HSE12 predicts that tetragonal intermetallic Y3ZnCu2 (P4/mmm) (remark: without LO-TO splitting) has a highest phonon wavenumber at q = 0 (without LO–TO splitting) of 162 1/cm.
DFT (PBEsol) predicts that trigonal ordered Cd0.5Hg0.5S (P3m1) (under biaxial strain of +1.2% in the (0001) plane) (remark: without LO-TO splitting) has a highest phonon wavenumber at q = 0 (without LO–TO splitting) of 285 1/cm.
r2SCAN meta-GGA predicts that cubic ZnPtAs (zinc platinum arsenide) (F-43m) (in the MgPtAs lattice) (remark: without LO-TO splitting) has a highest phonon wavenumber at q = 0 (without LO–TO splitting) of 137 1/cm.
optB88-vdW gives monoclinic Bi2Si2O7 (C2/m) (remark: without LO-TO splitting) a highest phonon wavenumber at q = 0 (without LO–TO splitting) of 973 1/cm.
DFT (PBEsol) predicts that tetragonal magnesium indium selenide (P-42m) (remark: without LO-TO splitting) has a highest phonon wavenumber at q = 0 (without LO–TO splitting) of 291 1/cm.
HSE06 hybrid DFT gives orthorhombic TiTa3Si2 (titanium tantalum silicide) (Fmm2) (under biaxial strain of +1% in the (001) plane) (remark: without LO-TO splitting) a highest phonon wavenumber at q = 0 (without LO–TO splitting) of 425 1/cm.
DFT (PBEsol) predicts that rhombohedral intermetallic MnCo2Al4 (R-3m) (remark: not the ground state; without LO-TO splitting) has a highest phonon wavenumber at q = 0 (without LO–TO splitting) of 387 1/cm.
PET-OMat-S (machine-learned potential) gives monoclinic intermetallic CrW2 (C2/m) (remark: without LO-TO splitting) a highest phonon wavenumber at q = 0 (without LO–TO splitting) of 266 1/cm.
DFT (PBEsol) gives trigonal SrPtTeO6 (P312) (under biaxial strain of -3% in the (0001) plane) (remark: without LO-TO splitting) a highest phonon wavenumber at q = 0 (without LO–TO splitting) of 669 1/cm.
DFT (PBEsol) gives rhombohedral ordered Ba2Si0.5Ge0.5 (R-3m) (remark: without LO-TO splitting) a highest phonon wavenumber at q = 0 (without LO–TO splitting) of 185 1/cm.
DFT (PBEsol) gives Co4Si (I4/m) (remark: without LO-TO splitting) a highest phonon wavenumber at q = 0 (without LO–TO splitting) of 334 1/cm.
r2SCAN meta-GGA predicts that tetragonal AgCuZnSiS4 (I-4) (remark: without LO-TO splitting) has a highest phonon wavenumber at q = 0 (without LO–TO splitting) of 497 1/cm.
Stillinger-Weber (force field) gives rhombohedral Hg3ZnSTe3 (R3m) (remark: without LO-TO splitting) a highest phonon wavenumber at q = 0 (without LO–TO splitting) of 382 1/cm.
DFT (PBEsol) gives Ga2AlBP4 (P-42m) (on the lattice of Ga2AlBAs4) (remark: without LO-TO splitting) a highest phonon wavenumber at q = 0 (without LO–TO splitting) of 489 1/cm.
PET-OMat-S (machine-learned potential) gives orthorhombic ScMoN3 (scandium molybdenum nitride) (Ama2) (remark: without LO-TO splitting) a highest phonon wavenumber at q = 0 (without LO–TO splitting) of 892 1/cm.
HSE03 predicts that RbCs4AuP2 (R-3m) (remark: without LO-TO splitting) has a highest phonon wavenumber at q = 0 (without LO–TO splitting) of 289 1/cm.
r2SCAN meta-GGA predicts that rhombohedral ordered Si0.5Sn0.5 (R3m) (remark: without LO-TO splitting) has a highest phonon wavenumber at q = 0 (without LO–TO splitting) of 352 1/cm.
r2SCAN meta-GGA gives trigonal In3Al3Sb2As4 (P3m1) (under biaxial strain of -2% in the (11-20) plane) (remark: without LO-TO splitting) a highest phonon wavenumber at q = 0 (without LO–TO splitting) of 381 1/cm.
MACE-MPA-0 (machine-learned potential) predicts that Al2TaC3 (P-3m1) (-1% biaxial strain in the (10-10) plane) (remark: without LO-TO splitting) has a highest phonon wavenumber at q = 0 (without LO–TO splitting) of 602 1/cm.
HSE06 hybrid DFT predicts that rhombohedral In5Ga2P5As2 (R3m) (under biaxial strain of +0.75% in the (0001) plane) (remark: without LO-TO splitting) has a highest phonon wavenumber at q = 0 (without LO–TO splitting) of 369 1/cm.
MACE-MPA-0+D3(BJ) (machine-learned potential) gives ScZrTaO6 (P42nm) (-2.4% biaxial strain in the (001) plane) (remark: without LO-TO splitting) a highest phonon wavenumber at q = 0 (without LO–TO splitting) of 850 1/cm.
DFT (PBEsol) predicts that SrNi2Sb2 (P-3m1) (remark: without LO-TO splitting) has a highest phonon wavenumber at q = 0 (without LO–TO splitting) of 231 1/cm.
DFT (PBEsol) gives hexagonal NaGeSb (P6_3mc) (remark: without LO-TO splitting) a highest phonon wavenumber at q = 0 (without LO–TO splitting) of 219 1/cm.
DFT (PBEsol) gives TaNiP (P63/mmc) (remark: without LO-TO splitting) a highest phonon wavenumber at q = 0 (without LO–TO splitting) of 492 1/cm.